DFT-PBE run on PdCo₂TiSi₈ (P4/mmm) finished: atomic volume = 14.6 Å³/atom
DFT-HSE06 run on Ca₂H₂ClBr (P4mm), under biaxial strain of -2% in the (001) plane finished: calculated direct gap Eg,dir = 5.141 eV
r2SCAN+D3(BJ) run on Al2PAs (R3m) finished: S-wave velocity of the polycrystalline material = 3.952 km/s, elastic-constant Debye temperature TD = 471.1 K
DFT-PBEsol run on ZrLi₂N₂ (P3̄m1), uniaxially strained by +3% along [112̄0], zero transverse strain finished: calculated direct gap Eg,dir = 2.397 eV
DFT-PBE run on Ni4Zn (R-3m), -0.8% uniaxial strain along [0001] finished: electronic DOS in a window of about ±0.2 eV centered on the Fermi energy = 1.411 states/eV per atom, spin polarization ratio near the Fermi energy = -63.11 %, largest local magnetic moment (spin contribution) = 0.620 μB, strain-induced change in total energy = 0.583 meV atom⁻¹, uniaxial stress (+ tensile, − compressive) = -2.179 GPa
DFT-PBEsol run on Zr2CoCu (Pm), -0.75% uniaxial strain along [001] finished: atomic volume = 16.4 Å³/atom
WC run on L10 GaMn (P4/mmm) finished: electronic DOS in a window of about ±0.2 eV centered on the Fermi energy = 0.480 states/eV per atom, mean Fermi velocity ⟨vF⟩ = 5.128 10⁵ m/s, spin polarization ratio near the Fermi energy = -27.19 %, largest local magnetic moment (spin contribution) = 2.519 μB
DFT-PBEsol run on Cd4ZnSe5 (I-4m2), +1.6% uniaxial strain along [001], other dimensions held finished: calculated direct gap Eg,dir = 0.496 eV
MACE-MPA-0 (machine-learned potential) run on HfSiO4 (F-43m) finished: lowest zone-center optical phonon frequency (negative if imaginary) = 31.48 cm⁻¹
DFT-PBE run on MgBaAs (I4/mmm) finished: electronic DOS in a window of about ±0.2 eV centered on the Fermi energy = 0.563 states/eV per atom
DFT-PBEsol run on In₄O₄SSe (Pmmm) finished: calculated E_gap = 0.00 eV
WC run on BiRu₄P (P4mm) finished: electronic DOS in a window of about ±0.2 eV centered on the Fermi energy = 0.965 states/eV per atom